Ti substituting for Ga near the a-HfO2/a-InGa3Zn2O8 interface (4-coordinated site (all O) in amorphous InGa3Zn2O8, 0.5 Å away from interface 2) was studied in DFT-r2SCAN (remark: one site in one model; shallow levels aren't counted; includes a wider rearrangement of the stack), where its stable defect charge from VBM to CBM of amorphous InGa3Zn2O8 equals 1 e. Ge on Ga's site near the interface of amorphous Al2O3 on amorphous InGa3Zn2O8 (0.6 Å into the amorphous InGa3Zn2O8 from interface 1, at a site bonded to 4 O) was studied in DFT-HSE06 (remark: one site in one model; shallow levels aren't counted), where its stable defect charge from VBM to CBM of amorphous InGa3Zn2O8 equals 1 e.